First-principles data

non-crystalline In-Zn oxide of metal composition In:Zn = 1:3, O atom (bonded to 4 Zn; 3.70 Å from the defect) at interstitial H (charge -1; as a hydroxyl; nearest metals In at 2.4 Å, In at 2.5 Å, Zn at 2.6 Å, Zn at 2.8 Å and In at 3.0 Å) by DFT-r2SCAN (remark: not checked against measurements; a learned potential made the glass; it may ionize in a larger cell; metals trap two of the electrons, and in HSE06 such forms are almost never as stable as charge +1; without the cell's charged background, about 0.2 eV higher per unit of positive charge; with the core hole its sign may differ) => O 1s binding energy shift in the initial-state approximation, relative to the O mean in the pristine film -0.67 eV, initial-state oxygen 1s core-electron binding energy minus that of the same atom without the defect -0.07 eV
rutile SnO2 in P42/mnm, Os on Sn's site, charge +1, spin 3/2, about D2h symmetry, nucleus: Sn with 6 O at 2.05 to 2.13 Å, 3.74 Å from the atom with the most spin, mean of 4 alike by PBEsol on HSE06 geometries (remark: the isotropic part lacks core polarization) => Fermi contact term of the ¹¹⁹Sn hyperfine interaction -24.7 MHz, axial component b of the tin-119 hyperfine tensor (A∥ = A_iso + 2b) -1.69 MHz
diamond (carbon), substitutional Mg impurity complexed with a substitutional B impurity, charge 0, spin 1/2, about Cs symmetry, nucleus: C with 3 C at 1.48 to 1.50 Å and 1 Mg at 1.87 Å, 2.92 Å from the atom with the most spin, mean of 2 alike by DFT-HSE06 => ¹³C isotropic hyperfine parameter a_iso 20.3 MHz, anisotropic ¹³C HFC A_aniso (A∥ = A_iso + 2A_aniso) 10.9 MHz, Voronoi atomic spin population ρ 0.087 electrons, site-projected net spin of s character (PAW sphere) 0.004 electrons, Np↑ − Np↓ in the atom's PAW sphere 0.057 electrons
(0001)-oriented wurtzite AlN between short-circuited (110)-oriented RuAl electrodes, 8 cation planes thick, CsCl-type RuAl strained to fit the film, abrupt single-domain model, polarized from bottom to top, with one N moved from the film's outermost layer into the electrode at the bottom interface, one per 83 Å², neutral cell, planes counted from the interface that the polarization points away from by r2SCAN+rVV10 (remark: not checked against measurements; the electrode is strained by up to 6.2%) => g(EF) for cation layer 7 0.0053 per eV per cation, g(EF) for cation layer 8 0.017 per eV per cation
amorphous In-Ga-Zn oxide (In:Ga:Zn = 2:3:1), Zn atom (with a share of the trapped electrons; neighbours O at 1.94, 1.99 and 2.00 Å; nearest metal In at 2.82 Å; 3.69 Å from the defect) at interstitial H (charge -1; as a hydroxyl; nearest metals Ga at 2.5 Å, In at 2.7 Å, In at 2.8 Å, In at 3.0 Å and Ga at 3.0 Å) by DFT-r2SCAN (remark: not checked against measurements; a learned potential made the glass; it may ionize in a larger cell; metals trap two of the electrons, and in HSE06 such forms are almost never as stable as charge +1; without the cell's charged background, about 0.2 eV higher per unit of positive charge; with the core hole its sign may differ) => Zn 1s binding energy shift in the initial-state approximation, relative to the Zn mean in the pristine film 0.32 eV, initial-state zinc 1s core-electron binding energy minus that of the same atom without the defect 0.77 eV
O-transfer step from adsorbed CH3C(CH)O to the Ir(100) surface, CH3C(CH)O* → CH3CCH* + O* by harmonic transition-state theory on optB88-vdW//rev-vdW-DF2 (remark: the same calculation in rev-vdW-DF2 missed its lab check on barriers) => log10 of the forward rate constant in s⁻¹ at 200 °C 3.6, log10 of the forward rate constant in s⁻¹ at 300 °C 5.2, log10 of the forward rate constant in s⁻¹ at 400 °C 6.4, lg(k_rev/s⁻¹) at 300 °C, site-normalised, unit coverages 1.6
a-In2O3, O atom (bonded to 3 In; 3.95 Å from the defect) at an O vacancy (charge +2; the missing O was bonded to 4 In; nearest metals In at 2.4 Å, In at 2.4 Å, In at 2.4 Å, In at 2.5 Å and In at 3.1 Å) by DFT-r2SCAN (remark: such values missed their lab check; a learned potential made the glass) => ¹⁷O QCC (C_Q) 4.44 MHz, quadrupole asymmetry parameter η 0.63
amorphous indium gallium zinc oxide with an atomic ratio of In:Ga:Zn = 3:1:2, O atom (neighbours In at 2.09 Å (which has 5 O), In at 2.15 Å (7 O), Zn at 2.17 Å (5 O), In at 2.18 Å (5 O)), defect-free, melt-quenched sample 7, broadened by 1 eV, energy scale aligned to the experimental peak of ZnO by LAK with a full core hole on r2SCAN geometries (remark: such values missed their lab check; a learned potential made the glass) => O K-edge absorption onset at a cross section of 0.25 Mb 531.69 eV, absorption-weighted mean photon energy ⟨E⟩ at the O K edge from 528 to 548 eV 538.18 eV, 1st peak energy in O K-XANES (of 3 peaks) 533.3 eV, absorption peak position E_peak at the O K edge (peak 2 of 3) 536.5 eV, photon energy at the 3rd of 3 O K-edge absorption maxima 538.4 eV
the gas-phase ligand exchange SiH2ClCH3 + SiH4 → SiH3Cl + SiH3CH3 by transition-state theory with Eckart tunneling on ωB97M-V//ωB97X-D3(BJ) (remark: not checked against measurements) => log10 P_rxn (per collision, T = 100 °C, high-pressure limit) -42.7, log10 P_rxn (per collision, T = 200 °C, high-pressure limit) -34.7, log10 P_rxn (per collision, T = 300 °C, high-pressure limit) -29.4, log10 P_rxn (per collision, T = 400 °C, high-pressure limit) -25.7
O-vacancy defect with NH added, near the a-HfO2/a-SiO2 heterointerface, d_int = 1.2 Å (in a-HfO2, from interface #1) by DFT-r2SCAN (remark: one site in one model; a nearby site is lower; a lower state of another sort isn't counted; a lower structure may be missing; the passivant doesn't stay bonded at the defect; includes a wider rearrangement of the stack; not checked against measurements) => BE relative to a free NH radical (positive = bound), charge state +2 initial and final 2.96 eV
amorphous In-Zn oxide (In:Zn = 2:1), Zn atom (bonded to 4 O; 2.50 Å from the defect) at interstitial H (charge +1; as a hydroxyl; nearest metals Zn at 2.5 Å, In at 2.6 Å, In at 2.7 Å, In at 3.1 Å and Zn at 3.1 Å) by DFT-r2SCAN (remark: not checked against measurements; a learned potential made the glass; includes a lasting rearrangement of the glass; without the cell's charged background, about 0.2 eV higher per unit of positive charge; with the core hole its sign may differ) => Zn 1s binding energy shift in the initial-state approximation, relative to the Zn mean in the pristine film -0.10 eV, initial-state zinc 1s core-electron binding energy minus that of the same atom without the defect -0.44 eV
reaction HfCpNCl* → HfNCl* + (Cp)* on Hf/N-terminated HfN(100) by harmonic transition-state theory on rev-vdW-DF2 (remark: this method missed its lab check on barriers; the saddle has no imaginary mode on a rigid slab; close to its periodic image, so may depend on the cell's size; the barrier may be too low, as DFT didn't follow the whole path; DFT didn't follow the whole path) => log10 of the forward rate constant in s⁻¹ at 200 °C -2.3, log10 of the forward rate constant in s⁻¹ at 300 °C 0.4, log10 of the forward rate constant in s⁻¹ at 400 °C 2.3, lg(k_rev/s⁻¹) at 300 °C, site-normalised, unit coverages 3.8
β-Si3N4(0001) with 6.0 NH2 and 6.0 NH per nm², C atom (in C13H17HfO; bonded to 3 C and Hf; one of 2 alike) of the adsorbed product of the step N-H* + Hf(MeCp)2Me(OMe) → N-Hf(MeCp)2(OMe)* + CH4, coverage 0.67 per nm² by r2SCAN ΔSCF on r2SCAN+rVV10 geometries (remark: not checked against measurements; the product may have lower forms) => initial-state part of the C 1s shift (relative to C bonded to 3 C and Hf in gaseous Hf(MeCp)2Me(OMe)) -0.10 eV
gas-phase reaction of CoCl2 with H2O giving the oxidative-addition product CoH(OH)Cl2 by transition-state theory with Eckart tunneling on PBE0-D3(BJ)//ωB97X-D3(BJ) (remark: the same calculation in ωB97M-V missed its lab check on rates; needs a change of spin, so may be far slower; may be far slower at low pressure; a path in another spin may be far faster) => log10 of the doublet-path HPL rate coefficient (cm³/molecule/s) at 100 °C -49.2, log10 of the doublet-path HPL rate coefficient (cm³/molecule/s) at 200 °C -41.4, log10 of the doublet-path HPL rate coefficient (cm³/molecule/s) at 300 °C -36.3, log10 of the doublet-path HPL rate coefficient (cm³/molecule/s) at 400 °C -32.6
Sb-doped In2O3 (Ia-3, 4.8×10²⁰ cm⁻³, 1.56% of In sites substituted), neutral periodic dopants (6 O neighbours), undoped r2SCAN lattice by DFT-r2SCAN (remark: the same calculation in HSE06 missed its lab check) => relative shift in the optical (conductivity) effective mass caused by the spin–orbit interaction (undoped host, rigid-band model, matched electron concentration) 0.0 %
near-interface Si dangling bond backed by three Si, HfO2 on Si(001), 0.7 Å into the Si from interface 2, the lower (001) face of Si against HfO2, total charge 0, reaction: Si-H + H2O → Si-OH + H2 by DFT-r2SCAN (remark: one path at one site in one model; an end point may not be fully relaxed; more than one step, with one saddle converged; the path dips below its end; not checked against measurements) => reverse barrier 1.52 eV